Computed values

amorphous InGaZnO<sub>4</sub> quenched at 3 K/ps, Ga atom (bonded to 4 O; 3.74 Å from the defect) at an O vacancy holding one H (charge +1; as H on metal; the missing O was bonded to 3 In; nearest metals In at 2.1 Å, In at 2.1 Å, In at 2.2 Å, Zn at 2.9 Å and Ga at 3.4 Å) / LAK on r2SCAN geometries (remark: such values missed their lab check; a learned potential made the glass) / quadrupole coupling C_Q of ⁷¹Ga: 24.7 MHz